Simulation summary

We ran r2SCAN on the Σ15 (5-12)[11-2] symmetric tilt grain boundary in fcc Cu and found that its minimum Cu–Cu separation is 2.24 Å.